DFT results

compound; space group; functional; result
Sc₃PtGe₃; C2/m; r²SCAN; "mean Bader charge (Sc) 1.54 e; mean Bader charge (Pt) -1.53 e; mean Bader charge (Ge) -1.03 e"
Na₆Au₂Ga; R-3m; r²SCAN; "mean Bader charge (Na) 0.73 e; mean Bader charge (Au) -1.89 e; mean Bader charge (Ga) -0.62 e"
Ni2Mn3Fe(PO4)6; P1; r2SCAN+U; "mean Bader charge (Ni) 1.46 e; mean Bader charge (Mn) 2.09 e; mean Bader charge (Fe) 2.07 e; mean Bader charge (P) 3.90 e; mean Bader charge (O) -1.45 e"
Sr2MgAu3As4; P-4m2; r²SCAN; "mean Bader charge (Sr) 1.48 e; mean Bader charge (Mg) 1.61 e; mean Bader charge (Au) -0.63 e; mean Bader charge (As) -0.67 e"